NaLaCd4P4 (P2/m, monoclinic), (100) face, 7.0 Å film | GGA-PBE | electron affinity 3.2 eV
WFeCo2Sb2 (Pmma, orthorhombic), neutral Co monovacancy (next to 2 Fe, 5 Sb and 4 W), 24-atom cell, from the pure elements | PET-OMat-S (machine-learned potential) | ΔE_f -0.1 eV
TaWMo (I4mm, tetragonal) | GGA-PBE (remark: doubtful: it includes the strain energy of another functional's geometry) | E_f -0.1 eV/atom
AgY (Pm-3m), (110) surface, 10.1 Å film | r²SCAN | electronic density of states near the Fermi level (within about 0.2 eV) 0.825 states/eV per atom
NiAgAl2 (R-3m, rhombohedral) | GGA-PBE | electronic density of states near the Fermi level (within about 0.2 eV) 0.374 states/eV per atom | average electron speed at the Fermi level 7.246 10⁵ m/s
Au5Sn (R32), Sb substituting for Sn, 1 in 4 | TPSS (remark: doubtful: it includes the strain energy of another functional's geometry) | substitution energy E_sub 0.5 eV
cadmium(II) sulfide (CdS) (P6_3/mmc, hexagonal), (11-20) face, 11.5 Å film | revPBE (remark: doubtful: it includes the strain energy of another functional's geometry) | surface energy σ 0.1 J/m²
TeSe5 (P1), neutral Te-on-Se antisite (site 2 of 6), 36-atom cell, Te-rich | PBE+D3 (remark: doubtful: it includes the strain energy of another functional's geometry) | ΔE_f 0.2 eV
PdTaNbS6 (Cm, monoclinic), two-dimensional crystal, 1 layer | PBE+D3(BJ) | electron work function 5.5 eV
WAl4 (I4/m, tetragonal) | PET-OMat-S (machine-learned potential) | average volume per atom 15 Å^3/atom
MgSiN2 (R3m), (11-20) surface, 9.3 Å film | r²SCAN (remark: doubtful: it includes the strain energy of another functional's geometry) | surface energy σ 1.1 J/m²
YSc3InN5 (Imm2, orthorhombic), (010) face, 4.6 Å film | GGA-PBE | ionization potential (IP) 3.7 eV
TiTaGe2Si2 (C2, monoclinic), Hf incorporated on the Ta sublattice, 1 in 6 | r²SCAN | electronic density of states near the Fermi level (within about 0.4 eV) 0.280 states/eV per atom
TaNb3AsP3 (Pmm2) | GGA-PBEsol | electronic density of states near the Fermi level (within about 0.4 eV) 0.238 states/eV per atom
titanium disilicide (TiSi2), (001) thin film, about 7 Å thick | GGA-PBEsol | electron work function 4.5 eV
cubic calcium difluoride | GGA-PBEsol | a 5.425 Å | density 3.248 g/cm3 | ⟨d_NN⟩ 2.349 Å | minimum nearest-neighbour distance 2.349 Å; vs experimental value: a = 5.4 Å (X-ray diffraction), density = 3.18 g/cm³ (CaF2 type)
alpha-PbO2-type GeO2 (Pbcn), (100) surface, 6.5 Å film | HSE06@PBE | ionization potential (IP) 9.8 eV
In4GaSb3As2 (Cm, monoclinic) | GGA-PBEsol | E_f -0.1 eV/atom
Cs2LiGaHF5 (Cm) | GGA-PBE | mixing enthalpy with respect to P-3m1 Cs2LiGaF6 and P-3m1 Cs2LiGaH6 -24.97 meV/atom
TaWSSe3 (P3m1), Nb substituting for W, 25% Nb | GGA-PBE | electronic density of states near the Fermi level (within about 0.4 eV) 0.470 states/eV per atom
indium(II) sulfide (InS) (C2/m, monoclinic), two-dimensional crystal, 1 layer | PBE+D3(BJ) | directionally averaged hole effective mass (harmonic mean) 0.585 m₀
elpasolite-type Cs2AgInF6, (110) face, 12.7 Å film | HSE06@PBE | electron affinity 3.4 eV
TaNbV2Se10 (Cm, monoclinic) | PBE+D3(BJ) (remark: doubtful: the cell and its end members may not have kept one structure) | mixing enthalpy with respect to Pm TaVSe5 and Pm NbVSe5 -0.154 meV/atom
Fe3Co2Ni (Cmmm, orthorhombic), (100) face, 7.6 Å film | GGA-PBEsol | electronic density of states near the Fermi level (within about 0.2 eV) 0.943 states/eV per atom | spin polarization near the Fermi level -71.37 % | maximum local spin moment 2.900 μ_B
Ta2MoCo (Fm-3m, cubic), (110) face, 4.5 Å film | GGA-PBE | electronic density of states near the Fermi level (within about 0.2 eV) 1.304 states/eV per atom | maximum local spin moment 0.001 μ_B
ordered Na1.5Li0.5S3 (Cm, monoclinic) | GGA-PBE (remark: doubtful) | conduction-band effective mass 0.50 m₀
GeSiO4 (C2221), N substituting for O (site 1 of 2), 6.25% N | GGA-PBEsol | total spin magnetic moment of the cell 1 μ_B | maximum local spin moment 0.546 μ_B
LiIn3 (Pm-3m, cubic), Zn incorporated on the In sublattice, 1 in 24 | r²SCAN | a 4.482 Å | mean dopant-site bond length (CN = 12) 3.097 Å | volume change per atom -1.930 %
B2 HfCo, (110) face, 11.0 Å film | GGA-PBEsol (remark: not the ground state; doubtful) | net magnetization 0.1 μB per atom
ordered Mg0.5Zn0.5Cl2 (C2/m, monoclinic), two-dimensional crystal, 2 layers | DFT-LDA | ionization potential (IP) 8.1 eV
tetragonal zirconium oxide, N incorporated on the O sublattice, 1 in 16 | GGA-PBEsol | total spin magnetic moment of the cell 1 μ_B | maximum local spin moment 0.225 μ_B
hexagonal lanthanum oxysulphide, (11-20) face, 10.2 Å film | GGA-PBE | surface energy σ 0.9 J/m²